Simulation summary

intermetallic TiRuPt (space group P6₃/mmc, no. 194) by PBEsol → calculated band gap 0.00 eV
indium gallium scandium nitride (InGaSc₄N₆) (space group Cm, no. 8) by PBEsol → calculated band gap 1.50 eV